Simulation summary

r2SCAN+rVV10 run on Si(100)-(2×1), with one H on each dimer atom, etch step (*Si)2(*SiH)SiH + CF3(g) → (*Si)2(*SiH)Si• + CHF3(g) (CF3• taking H), 1.18 nm² cell finished: C-H distance at the transition state (a bond that the reaction forms) = 1.88 Å, scissile Si–H bond length in the transition structure = 1.55 angstrom